When Zr3Pt (space group Pm-3n) is calculated with DFT-LDA, the mean atomic volume is 19.0 Å³ per atom. When LaNiGe2Sn (space group I4mm) is calculated with DFT-LDA, the mean atomic volume is 19.5 Å³ per atom.